## LaFeAl2O6 in R3, neutral Al vacancy (site 1 of 2), 40-atom cell, from the pure elements
optB88-vdW results
remark: not the ground state; doubtful: it includes the strain energy of another functional's geometry
ΔE$_{f}$: 8.41 eV

## TaNb3VN5 in P3m1, neutral Nb vacancy (site 1 of 3), 40-atom cell, from the pure elements
r2SCAN+D3(BJ) results
ΔE$_{f}$: 4.17 eV

## Al$_{2}$PAs in P3m1, no. 156, neutral P monovacancy (VP) (site 2 of 4), 64-atom cell, from the pure elements
DFT-PBEsol results
ΔE$_{f}$: 3.93 eV

## Bi$_{4}$As$_{3}$ in R-3m, no. 166, neutral C interstitial (C$_{\mathrm{i}}$), 28-atom cell, Bi-rich
DFT-r2SCAN results
ΔE$_{f}$: 2.55 eV